CH3EuO7S [P43] | r²SCAN+rVV10 | electrons per atom (filled shells, Eu 5d): 1.1 | band centre from the valence band top (filled shells, Eu 5d): -4.05 eV | electrons per atom (filled shells, Eu 4f): 6.2 | band centre from the valence band top (filled shells, Eu 4f): -0.94 eV | electrons per atom (filled shells, H 1s): 0.5 | band centre from the valence band top (filled shells, H 1s): -6.18 eV
MnH2Se2 [C2/m] | r²SCAN+rVV10 | electrons per atom (filled shells, Mn 3d): 5.3 | band centre from the Fermi level (filled shells, Mn 3d): -3.86 eV | electrons per atom (filled shells, H 1s): 1.0 | band centre from the Fermi level (filled shells, H 1s): -5.77 eV | electrons per atom (filled shells, Se 4p): 4.5 | band centre from the Fermi level (filled shells, Se 4p): -3.30 eV